Simulation summary

lithium calcium zinc phosphide (Li2Ca3Zn2P4) in P-3m1 by BSE on r2SCAN -> linear dichroism of the P K edge 0.09 Mb, depth of the P K edge's first peak under the conduction band by the Bethe-Salpeter equation -1.3 eV
Ba4P2O in Cmce by BSE on r2SCAN -> linear dichroism of the P K edge 0.16 Mb, depth of the P K edge's first peak under the conduction band by the Bethe-Salpeter equation -4.2 eV
potassium palladium phosphide (K2PdP2) in Cmcm by BSE on r2SCAN -> linear dichroism of the P K edge 0.20 Mb, depth of the P K edge's first peak under the conduction band by the Bethe-Salpeter equation 1.0 eV
magnesium cadmium tin phosphide (MgCdSn2P4) in I-4 by BSE on r2SCAN -> linear dichroism of the P K edge 0.05 Mb, depth of the P K edge's first peak under the conduction band by the Bethe-Salpeter equation 0.2 eV
sodium strontium aluminum phosphide (NaSr2AlP3) in C2/m by BSE on r2SCAN -> linear dichroism of the P K edge 0.14 Mb, depth of the P K edge's first peak under the conduction band by the Bethe-Salpeter equation -3.7 eV
HgPdP2O7 in C2/c by BSE on r2SCAN -> linear dichroism of the P K edge 0.58 Mb, depth of the P K edge's first peak under the conduction band by the Bethe-Salpeter equation -2.6 eV
strontium phosphide (Sr3P4) in Fdd2 by BSE on r2SCAN -> linear dichroism of the P K edge 0.26 Mb, depth of the P K edge's first peak under the conduction band by the Bethe-Salpeter equation 0.1 eV
ordered InAs0.5P0.5 in P-4m2 by BSE on r2SCAN -> linear dichroism of the P K edge 0.06 Mb, depth of the P K edge's first peak under the conduction band by the Bethe-Salpeter equation -1.9 eV